Calculated properties

According to r2SCAN, for one domain at 0 K, RbOH in Cmc2₁ has an absolute value of the piezoelectric charge constant d_33 along the c axis of 7.5 pC/N.
At the r2SCAN, for one domain at 0 K level, ZnGaON in P3m1 shows an absolute value of the piezoelectric charge constant d_33 along the c axis of 5.2 pC/N.
At the r2SCAN, for one domain at 0 K level, Ba₂LaVO₆ in Cmc2₁ shows an absolute value of the piezoelectric charge constant d_33 along the c axis of 3.8 pC/N.